First-principles data

Crystal; Case; Functional; Remark; Bader charge on O in the ground state [e]; Final-state partial charge on O from Bader analysis, including the charge of the core hole [e]
aminated monoclinic HfO2(001) (bridging NH2: 3.8 nm⁻², bridging OH: 3.8 nm⁻²); "surface O atom (bonded to 2 Hf, and to Hf of the adsorbate; 0.2 Å below the adsorbate-free surface's top heavy atom) beside reacted Hf(NMe2)4 (turned into C8H25HfN4 (with H from the slab, on N and O)), coverage 0.95 per nm²"; r2SCAN on r2SCAN+rVV10 geometries; "the surface is metastable, as it has a lower form; other products may be lower"; -1.30; -0.79